Computed values

In2Ag3Bi2 (space group C2/m), at the lattice parameters of In2Ag3Sn2 by GGA-PBE → avg. NN distance r_NN 2.933 Å, mean Bi-site bond distance (CN = 6) 3.045 Å
α-LiMgP, [110] axis strained by +1%, remaining dimensions unchanged by GGA-PBEsol → avg. NN distance r_NN 2.585 Å, minimum first-shell distance around P 2.584 Å, first-shell P bond distance (max.) 2.602 Å
sodium ferrite (NaFeO2) (space group C2/m), ε_biax = +2.4% in the (100) plane, all other strains zero by GGA-PBE → avg. NN distance r_NN 2.169 Å, minimum first-shell distance around Na 2.433 Å, first-shell Na bond distance (max.) 2.471 Å
TiMoRu2Si2 (space group Pmc21), at the lattice parameters of TiMoCo2Si2 by GGA-PBEsol → avg. NN distance r_NN 2.346 Å, mean Ru-site bond distance (CN = 4) 2.285 Å